According to DD-PBE0 on HSE06 geometries, N on O's site next to P on Si's site in HfSiO4 in I41/amd (charge -1, spin 1/2, about C1 symmetry, nucleus: Hf with 8 O at 2.17 to 2.30 Å, with the most spin) (remark: this charge is never the stable one) has a N↑ − N↓ in the atom's Voronoi cell of 0.669 electrons.
At the r2SCAN on HSE06 geometries level, C on O's site next to Hf on Zr's site in monoclinic ZrO2 in P21/c (charge +1, spin 1/2, on the O site with 3 Zr at a mean 2.09 Å, about C1 symmetry, nucleus: O with 2 Zr at 2.06 to 2.11 Å and 1 Hf at 2.08 Å, 2.77 Å from the atom with the most spin) shows a C_Q(¹⁷O) of -0.76 MHz and a N↑ − N↓ in the atom's Voronoi cell of 0.027 electrons.
According to r²SCAN, an O atom (bonded to 4 In at 2.08 to 2.19 Å) in amorphous oxide of In and Zn in the atomic ratio 2:1 (defect-free, quenched sample 8) (remark: such values missed their lab check; a learned potential made the glass) has a C_Q(¹⁷O) of -2.35 MHz and a η_Q of 0.47.
At the rev-vdW-DF2//r2SCAN+rVV10 level, the reaction CCl4(g) → CCl3* + Cl* (dissociative adsorption; CCl3 goes to the P atom and Cl to the In atom) at two bonded surface atoms (bare In and bare P) on InP (111)A (clean, 2x2 reconstruction) (1.80 nm² cell) (remark: r2SCAN+rVV10 missed its lab check on barriers) shows an energy barrier measured from the adsorbed state of 0.45 eV, a TS energy vs. separated reactants of 0.05 eV, an activation energy of the reverse reaction of 1.00 eV and an energetic span of the reaction path (largest rise from any state to a later one) of 0.45 eV.
According to PBEsol on r2SCAN geometries, iridium-site titanium (Ti_Ir) in orthorhombic iridium silicide (IrSi) in Pnma, No. 62 (rich limits set by the pure elements or spontaneous vacancies, ignoring other compounds) (remark: not checked against measurements) has a solution energy of Ti under Ir-rich conditions, relative to bulk Ti of -0.05 eV and a solution energy of Ti under Si-rich conditions, relative to bulk Ti of -1.51 eV.
At the harmonic transition-state theory on optB88-vdW//rev-vdW-DF2 level, the decomposition of Ni(PF₃)₄* to Ni(PF₃)₃* + PF₃* on N(CH₃)₂-covered Ni/Si-terminated NiSi(111) at 2.6 N(CH₃)₂/nm² (1.54 nm² cell) (remark: the same calculation in rev-vdW-DF2 missed its lab check on clean surfaces' barriers; no saddle was found on the path; may be too fast, as any rise to the separated fragments isn't counted) shows a log10 k_fwd (s⁻¹) at 200 °C of 4.1, a log10 k_fwd (s⁻¹) at 300 °C of 6.0, a log10 k_fwd (s⁻¹) at 400 °C of 7.3 and a common logarithm of the reaction probability per surface collision from the gas phase at 300 °C, layer blocking not included of -4.8.
According to PBEsol, the band of the C-H stretch of CH2 bonded to C and two Mo (the higher in wavenumber of 2 such; one mode per cell) at the reacting site after the step Et* → CH2=CH2* + H* (earlier: Et is adsorbed alone) on bare Mo(110) surface (1.1 nm² cell) (remark: the product may have lower forms) has an average length of the stretching bonds of 1.101 angstrom.
At the LAK on r2SCAN geometries level, an O atom (bonded to 3 In and 1 Ga; to 3 In without the defect; 2.46 Å from the defect) at interstitial H (charge -1; as H on metal; nearest metals Ga at 1.5 Å, Ga at 1.7 Å, Ga at 2.9 Å, In at 3.0 Å and In at 3.3 Å) in amorphous In-Ga oxide (In:Ga = 1:1) (remark: such values missed their lab check; a learned potential made the glass; usually not the lowest form at this charge) shows a C_Q(¹⁷O) of 2.96 MHz.
At the LAK on r2SCAN geometries level, an H atom (of a hydroxyl; nearest O at 0.967 and 2.19 Å; its O has Zn at 2.02 Å (which has 4 O), Zn at 2.11 Å (5 O), Ga at 2.23 Å (4 O)) at interstitial H (charge -1; as a hydroxyl; nearest metals Ga at 2.5 Å, Zn at 2.5 Å, Zn at 2.5 Å, Ga at 3.0 Å and Ga at 3.0 Å) in amorphous Ga-Zn oxide (Ga:Zn = 2:1) (remark: such values missed their lab check, which had only other elements; a learned potential made the glass; metals trap two of the electrons; includes a lasting rearrangement of the glass) shows a C_Q(²H) of 0.299 MHz and a η_Q of 0.05.
At the r2SCAN+rVV10 with HSE06 band edges level, a chlorine interstitial (Clᵢ) in cubic ordered AlSb₀.₇₅As₀.₂₅ in P-43m, No. 215 (an ordered alloy) (remark: a lower state may be missing; spin-orbit coupling matters here, and is left out) shows a transition level ε(+/-) measured from the VBM of 0.56 eV and a transition level ε(+/-) measured down from the CBM of 0.87 eV.
According to HSE06, magnesium-site rhenium (Re_Mg) in rocksalt MgO (net spin 2 μB at charge +3 and 3 μB at charge +2) has a total mass-weighted distortion ΔQ (+3/+2) of 1.04 amu^½ Å and a largest atomic displacement between the +3 and +2 charge states of 0.09 angstrom.
At the PW6B95-D3(BJ)//ωB97X-D3(BJ) level, the gas-phase ligand exchange Ir(Me-amd)(CO)2 + Zn(C2H5)2 → Ir(C2H5)(CO)2 + Zn(Me-amd)(C2H5) (Me-amd: N,N'-dimethylacetamidinate) (remark: not checked against measurements; DFT didn't confirm the whole path; the saddle lies below the separated products; part of the path wasn't followed, so the barrier may be higher) shows a ΔH‡(298 K) from separated reactants on the singlet surface of 6.8 kJ mol⁻¹.
At the LAK on r2SCAN geometries level, an In atom (bonded to 6 O; 2.60 Å from the defect) at an O vacancy holding two H (charge +2; as one H on metal and a hydroxyl; the missing O was bonded to 2 In and 2 Zn; nearest metals In at 2.1 Å, Zn at 2.1 Å, Zn at 2.4 Å, In at 2.8 Å and Zn at 3.0 Å) in amorphous oxide of In and Zn in the atomic ratio 1:2 (remark: such values missed their lab check, which had only other elements; a learned potential made the glass) shows a ¹¹⁵In quadrupole coupling C_Q (eQV_zz/h) of -199 MHz.
According to LDA, a 5-layer stack of InSe in AbbA BccB CaaC BccB CaaC stacking (sites lettered from the bottom, anions in capitals) (remark: not checked against measurements; the LDA lacks long-range dispersion) has an interlayer adhesion energy per interface of 10.19 meV/Å².
According to HSE06, vanadium (V, which isn't a vacancy) on Al's site in wurtzite AlN in P63mc (charge -1, spin 3/2, about C1 symmetry, nucleus: Al with 4 N at 1.85 to 1.91 Å, 3.03 Å from the atom with the most spin, mean of 2 alike) (remark: the isotropic part lacks core polarization) has a ²⁷Al Fermi contact coupling A_iso of 5.06 MHz and a ²⁷Al anisotropic hyperfine constant b (A∥ = a + 2b) of 0.65 MHz.
According to HSE06, the sodium–sodium complex (Na_Sr–Na_Sr) in tetragonal SrTiO₃ (charge -1, spin 1/2, about C1 symmetry, nucleus: O with 2 Ti at 1.89 to 2.08 Å and 2 Sr at 2.63 to 2.73 Å, 2.65 Å from the atom with the most spin, mean of 2 alike) (remark: this charge is never the stable one; some of the distortion may be the host's own) has a N_p↑ − N_p↓ in the atom's PAW sphere of 0.076 electrons.
At the rev-vdW-DF2 level, the reaction cyclo[C(CH2CH3)CH2CH2CHCH]* → EtCpH* + H* on Al-terminated Ni2Al3(10-11) (EtCpH: 1-ethylcyclopentadiene) shows a d_TS(C-H), breaking bond of 1.94 angstrom, a transition-state imaginary-mode wavenumber with immobile slab atoms, sign dropped of 291 cm^-1, a net adsorbate charge at the transition state from Bader analysis of -2.10 e and a zero-point vibrational energy correction to the forward reaction barrier of -0.15 eV.
According to r2SCAN ΔSCF on r2SCAN+rVV10 geometries, a surface Al atom (bonded to 9 Al, and to N of the adsorbate; 0.1 Å above the adsorbate-free surface's top heavy atom; one of 2 alike) beside reacted NO (split into N (on Al) and O (on Al)) on bare Al(111) (coverage 0.91 per nm²) (remark: its lab check passed, but had no case like this; other products may be lower) has an Al 2p3/2 core-level binding energy (CLBE, Fermi-level reference, aligned to one measured peak) of 72.67 eV, an Al 2p3/2 CLS relative to the substrate component of 0.02 eV, an initial-state contribution to the Al 2p3/2 core-level shift relative to the substrate peak of -0.16 eV and a final-state (screening) contribution to the Al 2p3/2 binding energy shift from the substrate line of 0.18 eV.
At the r²SCAN level, an O atom (bonded to 2 In and 1 Zn; 2.91 Å from the defect) at an O vacancy (charge 0; the missing O was bonded to 3 In; nearest metals In at 1.7 Å, In at 1.9 Å, In at 2.0 Å, In at 3.6 Å and Zn at 3.7 Å) in amorphous In-Ga-Zn oxide (In:Ga:Zn = 3:1:1) (remark: not checked against measurements; a learned potential made the glass; with the core hole its sign may differ) shows an initial-state contribution to the O 1s binding energy shift from the average over O atoms in the defect-free film of -0.64 eV and a defect-induced initial-state shift in the O 1s binding energy of the same atom of 0.06 eV.
At the HSE06 on r2SCAN geometries level, an H atom (of a hydroxyl; nearest O at 0.973 and 2.23 Å; its O has In at 2.17 Å (which has 5 O), Zn at 2.25 Å (5 O), In at 2.37 Å (5 O)) at an O vacancy holding two H (charge +2; as one H on metal and a hydroxyl; the missing O was bonded to 1 In and 2 Zn; nearest metals Zn at 1.9 Å, Zn at 2.0 Å, In at 2.2 Å, Zn at 2.7 Å and Zn at 3.1 Å) in a-InGaZnO (In:Ga:Zn = 5:1:6) (remark: such values missed their lab check, which had only other elements; a learned potential made the glass) shows a C_Q(²H) of 0.279 MHz and a η_Q of 0.06.
According to optB88-vdW//rev-vdW-DF2, MoF6 adsorbed on Si-terminated tetragonal MoSi2(112) precovered with 3.2 N(CH3)2 per nm² (1.24 nm² cell) (remark: the same calculation in rev-vdW-DF2 missed its lab check on clean surfaces) has a binding energy to the surface (negative if bound) of -2.86 eV.
At the RPBE//r2SCAN+rVV10 level, the reaction NH3 → NH2* + H* (dissociative adsorption) on bare Re(0001) surface (1.05 nm² cell) (remark: r2SCAN+rVV10 missed its lab check on barriers) shows an energy barrier measured from the adsorbed state of 1.28 eV, a TS energy vs. separated reactants of 0.67 eV and an activation energy of the reverse reaction of 1.36 eV.
According to transition-state theory with Eckart tunneling on ωB97M-V//ωB97X-D3(BJ), the gas-phase oxidative addition PtCl2(CO) + HBr → PtHBrCl2(CO) (remark: this method missed its lab check on rates; overstated, as the saddle lies below the reactants; may be far slower at low pressure) has a log10 rate constant (cm3 molecule-1 s-1, 100 °C, high-P limit) of -13.0, a log10 rate constant (cm3 molecule-1 s-1, 200 °C, high-P limit) of -13.0, a log10 rate constant (cm3 molecule-1 s-1, 300 °C, high-P limit) of -13.0 and a log10 rate constant (cm3 molecule-1 s-1, 400 °C, high-P limit) of -13.0.
According to r2SCAN+rVV10, the band of the bend of OH bonded to two Hf (the lower in wavenumber of 2 such; 2 modes per cell) at the reacting site after the step O-H* + MoF6 → O-MoF5* + HF on hydroxylated monoclinic HfO₂(-111) with terminal and bridging OH densities of 2.3 and 2.3 nm⁻² respectively (1.3 nm² cell) (remark: such values missed their lab check in r2SCAN+rVV10; other bonds also changed, which the equation doesn't show; the product may have lower forms) has an intensity-weighted centroid of the harmonic frequencies of 847 cm^-1 and a ν̃_harm with H replaced by ²H of 639 cm^-1.